Crystal & Case & Method & Remark & Lowest temperature of the ALD window (scanned from 50 to 400 °C) [°C] \\
\hline
thermal ALD of Mo on Mo(110) from Mo(CH2CHCH2)4, then O3, then H2 & doses: 10 Pa for 2 s then 100 Pa for 10 s then 100 Pa for 10 s, with 5 s purges & a mean-field microkinetic model on rev-vdW-DF2 (worse than guessing on published processes) & this model missed its lab check; the precursor already loosens a ligand as it lands; the model has no sink for the precursor's carbon, so any that stays limits growth; saturation is unsure, as dense layers rebuild the surface; rests on which adsorbates are assumed to crowd each other; the precursor may go on decomposing, so the real window may end far lower; the film may be impure & 275 \\